DFT results

* Mn2SiO4 [Pnma]: r²SCAN+U magnetic moment 0.00 μ_B/atom
* Sc<sub>4</sub>Si<sub>2</sub>N [Pbam]: r2SCAN meta-GGA magnetic moment 0.12 μ_B/atom
* Hf<sub>4</sub>AlP [I422]: r2SCAN meta-GGA magnetic moment 0.00 μ_B/atom
* Ag2TiTeO6 [R3]: r2SCAN meta-GGA magnetic moment 0.00 μ_B/atom
* Mo3RbS3 [#176]: r2SCAN meta-GGA magnetic moment 0.00 μ_B/atom
* Sr<sub>9</sub>Sn<sub>3</sub>O<sub>2</sub> [P-3m1]: r²SCAN+rVV10 magnetic moment 0.00 μ_B/atom
* Zn<sub>2</sub>Ta<sub>2</sub>O<sub>7</sub> [C2/m]: r²SCAN+rVV10 magnetic moment 0.00 μ_B/atom
* BeAl<sub>2</sub>SiN<sub>4</sub> [Pmn2<sub>1</sub>]: r2SCAN meta-GGA magnetic moment 0.00 μ_B/atom
* TiGe8As7Te20 [P1]: r²SCAN+rVV10 (remark: the magnetic order is undecided) magnetic moment 0.03 μ_B/atom
* La<sub>2</sub>Ni<sub>2</sub>Au [Cmmm]: r2SCAN meta-GGA magnetic moment 0.00 μ_B/atom
* Zr<sub>6</sub>ZnN [P-1]: r2SCAN meta-GGA magnetic moment 0.00 μ_B/atom
* Sc<sub>4</sub>CoAs [P4/nbm]: r2SCAN meta-GGA magnetic moment 0.00 μ_B/atom
* Ho2O3 [C2/m]: r2SCAN meta-GGA (remark: 4f moments left out) magnetic moment 0.00 μ_B/atom
* HfTi2O6 [P42/mnm]: r2SCAN meta-GGA magnetic moment 0.00 μ_B/atom
* CaIr<sub>6</sub>Si<sub>4</sub> [P-6m2]: r2SCAN meta-GGA magnetic moment 0.00 μ_B/atom
* Ni<sub>5</sub>Pd<sub>4</sub> [I4/mmm]: r2SCAN meta-GGA magnetic moment 0.61 μ_B/atom
* SrGeO3 [P-1]: r2SCAN meta-GGA magnetic moment 0.00 μ_B/atom
* TcNi2 [Immm]: r2SCAN meta-GGA magnetic moment 0.00 μ_B/atom
* Hf<sub>2</sub>Sb<sub>3</sub>Te [Cm]: r²SCAN+rVV10 magnetic moment 0.00 μ_B/atom
* CuGeAsTe [Pca2<sub>1</sub>]: r²SCAN+rVV10 magnetic moment 0.00 μ_B/atom
* TaMn<sub>3</sub>Pt<sub>12</sub> [P4/mmm]: r2SCAN meta-GGA (remark: the magnetic order is undecided) magnetic moment 0.89 μ_B/atom
* TmPt<sub>3</sub>Ga<sub>2</sub> [P6<sub>3</sub>/mmc]: r2SCAN meta-GGA (remark: 4f moments left out) magnetic moment 0.00 μ_B/atom
* Ca<sub>12</sub>Ti<sub>11</sub>Sn(BO<sub>3</sub>)<sub>24</sub> [P-1]: r2SCAN meta-GGA magnetic moment 0.00 μ_B/atom
* Cd<sub>16</sub>ZnBe<sub>7</sub>O<sub>24</sub> [Pm]: r²SCANh magnetic moment 0.00 μ_B/atom